{"formula": "amorphous Ta2O5 with 4.7 OH per nm²", "case": "reaction O-H* + MoCl5 → O-MoCl4* + HCl at a full inhibitor layer of butylphosphonic acid (bound by BuPO3H2 + OH* → PC4H10O3* + H2O; 4.7 per nm²), less one molecule per cell,, 1.27 nm² cell", "xc": "r2SCAN+rVV10", "remark": "not checked against measurements; one patch of a glass that a learned potential made; other bonds change too; the reference layer relaxed to a lower form; the separated products may be too high; the slab has a lower form", "reaction energy between isolated reactants and isolated products [eV]": 0.24}